Computed values

formula  space group  case  method  remark  result
SiH3(NiPr2) adsorbed on bare Al(111)  -  coverage 0.91 per nm², intact  r²SCAN+rVV10  -  work function change upon adsorption -0.73 eV
clean Rh(111) surface  -  band of the C-C stretch of CH bonded to two C and Rh (mixed with the bend of CH bonded to two C and Rh; skeletal bend at CH bonded to two C and Rh; the 3rd highest in wavenumber of 3 such; one mode per cell) at the reacting site after the step RuCp2 → Ru(C5H5)* + C5H5*, A_cell = 1.0 nm²  r²SCAN+rVV10  such values missed their lab check in r2SCAN+rVV10; the product may have lower forms  band position (harmonic approximation) 931 cm⁻¹; ω_harm (D in place of H) 731 cm⁻¹
monoclinic HfO2  P21/c  calcium–tantalum defect pair (Ca_{Hf}–Ta_{Hf}), charge -2, spin 1/2, about C1 symmetry, nucleus: Hf with 7 O at 2.04 to 2.24 Å, 3.58 Å from the atom with the most spin  DD-PBE0 on HSE06 geometries  -  Voronoi spin population of the atom 0.003 electrons
amorphous In-Ga-Zn-O (In:Ga:Zn = 2:3:1)  -  O atom (bonded to 3 In; 3.32 Å from the defect) at interstitial H (charge -1; as H on metal; nearest metals In at 1.9 Å, In at 1.9 Å, In at 2.8 Å, Ga at 3.0 Å and Ga at 3.1 Å)  DFT-r2SCAN  not checked against measurements; a learned potential made the glass; usually not the lowest form at this charge; includes a lasting rearrangement of the glass; without the cell's charged background, about 0.2 eV higher per unit of positive charge; with the core hole its sign may differ  initial-state O 1s core-level shift (CLS) from the mean O binding energy in the defect-free film -0.63 eV; defect-induced initial-state shift in the O 1s binding energy of the same atom -0.01 eV
thermal ALD of Ru on Ru(10-11) from Ru(tmm)(CO)3, then O2, then H2  -  doses: 10 Pa for 2 s then 100 Pa for 10 s then 100 Pa for 10 s, with 5 s purges, tmm: trimethylenemethane  a mean-field microkinetic model on r²SCAN+rVV10//rev-vdW-DF2 (worse than guessing on published processes)  this model missed its lab check; the model has no sink for the precursor's carbon, so any that stays limits growth; no sign that the precursor is stable; saturation is unsure, as dense layers rebuild the surface  ALD window upper limit (scan range 50–400 °C) 400 °C
GaN  P63mc  F_N at the perfect basal screw dislocation, Burgers vector 1/3⟨11-20⟩, line along ⟨11-20⟩, core structure: shuffle set, in the middle of a six-membered ring, one defect per 12.7 Å of line  DFT-r2SCAN  -  distance between F and its closest neighboring atom at the core, charge +2 1.96 Å; Löwdin charge on F at the dislocation core in charge state +2 -0.41 e; lowest-energy site to core center distance (q = +2) 1.8 Å; percentage excess in Voronoi volume, in the pristine core, at its preferred site in charge state +2 2.6 %
missing Si atom close to the Al2O3/Si(001) heterointerface  -  8.6 Å into the Si from interface 2, the lower (001) face of Si against Al2O3, at a site bonded to 4 Si  DFT-HSE06  one site in one model; this method missed its lab check  isotropic Si-29 hyperfine coupling constant of the atom with the largest spin density, charge state +1 -274.4 MHz
COH bound to the Si-terminated (210) face of HfSi (unit cell with b < c < a)  -  -  rev-vdW-DF2  -  shortest C–Si bond length between adsorbate and surface 1.88 Å; shortest C–Hf bond length between adsorbate and surface 2.13 Å; shortest O–Hf bond length between adsorbate and surface 2.43 Å; length of the C–O bond in the adsorbed state 1.41 Å; length of the O–H bond in the adsorbed state 0.98 Å
surface reaction SiHI2_ad → SiI2_ad + H_ad on Si-terminated Mo3Si(110) in the presence of 14.8 coadsorbed F per nm²  -  lateral cell area: 1.35 nm²  r²SCAN+rVV10//rev-vdW-DF2  the same calculation in rev-vdW-DF2 missed its lab check on clean surfaces' barriers; the surface itself rearranges; the layer rearranges into a higher form than its reference, and a lower one may exist; the layer has a lower arrangement that the search missed; may include a further rebuilding of the surface  ETS − EIS, with the adsorbed reactant as initial state 0.40 eV
reaction Ni(CH2CHCH2)(Cp)* → Ni(CH2CHCH2)* + (Cp)* on Ni/Si-terminated NiSi(111) precovered with 7.8 Ni per nm²  -  lateral cell area: 1.16 nm²  optB88-vdW//rev-vdW-DF2  the same calculation in rev-vdW-DF2 missed its lab check on clean surfaces' barriers; only an estimate, as no saddle converged  ETS − E(gas-phase reactant) -3.46 eV
gas-phase dissociative electron attachment e⁻ + CoCp(CO)(py) → Co(CO)(py) + Cp⁻  -  py: pyridine  PBE0-D3(BJ)//ωB97X-D3(BJ)  not checked against measurements; a ground state's spin is unsure  minimum energy thermochemically required for the reaction at 0 K 1.08 eV
H3O⁺-assisted cleavage of the Si–N bond of Si(NHSiH3)2(NH2)-NH2 (a Si3N4 model cluster) by H3PO4 in water  -  3 additional explicit water molecules, 1 M preassociated etchant, associative pathway  PBE0-D3(BJ)/SMD//B3LYP-D4  this method missed its lab check; the change with temperature is unreliable; ωB97M-V's Si-N barriers are far below those from measured etch rates  lg(k/s⁻¹) per bond from Eyring theory at 80 °C and c(preassociated etchant) = 1 mol/L 8.9; lg(k/s⁻¹) per bond from Eyring theory at 160 °C and c(preassociated etchant) = 1 mol/L 9.9
MnCl2(10-14) facet  -  reaction Mn* + 2 Cl* + 2 PF3(g) → Mn vacancy + MnCl2(PF3)2(g) at a top Mn atom (originally bonded to 5 Cl), A = 1.58 nm² per surface cell  rev-vdW-DF2//r²SCAN+rVV10  not checked against measurements  overall energy of reaction per atom etched 1.78 eV
sinoite (Si2N2O)  -  fluorine–oxygen defect pair (F_{O}–O_{N}), charge +1, spin 1/2, about C1 symmetry, nucleus: O with 3 Si at 1.72 to 1.86 Å, part of the defect, 1.86 Å from the atom with the most spin  r²SCAN on HSE06 geometries  this charge is never the stable one  ¹⁷O nuclear quadrupole coupling e²Qq/h 5.75 MHz; Voronoi spin population of the atom 0.108 electrons
amorphous In-Ga-Zn-O (In:Ga:Zn = 5:1:6)  -  Zn atom (bonded to 3 O; to 4 O without the defect; 1.68 Å from the defect) at an O vacancy (charge 0; the missing O was bonded to 4 Zn; nearest metals Zn at 1.6 Å, Zn at 1.6 Å, Zn at 1.7 Å, Zn at 2.1 Å and Ga at 3.5 Å)  DFT-r2SCAN  such values missed their lab check; a learned potential made the glass  zinc-67 quadrupolar coupling C_Q 9.1 MHz; EFG asymmetry parameter η 0.28
MgO  Fm-3m  Ti on Mg's site, charge 0, spin 1, about C2h symmetry, nucleus: O with 5 Mg at 2.07 to 2.12 Å and 1 Ti at 2.14 Å, 2.14 Å from the atom with the most spin, mean of 4 alike  DFT-HSE06  -  isotropic part of the ¹⁷O hyperfine tensor 1.16 MHz; ¹⁷O dipolar hyperfine coupling T (A∥ = a_iso + 2T) -1.84 MHz; ¹⁷O nuclear quadrupole coupling e²Qq/h 0.49 MHz; EFG asymmetry parameter η 0.87; Voronoi spin population of the atom 0.034 electrons; atomic p spin population ρp (PAW sphere) 0.005 electrons